[r2SCAN+D3(BJ)-ATM] Rb2NaAgTiSe4 (C222) (remark: doubtful: the cell and its end members may not have kept one structure): energy of mixing from Rb2Ag2TiSe4 and Rb2Na2TiSe4 in the C222 structure = -6.013 meV/atom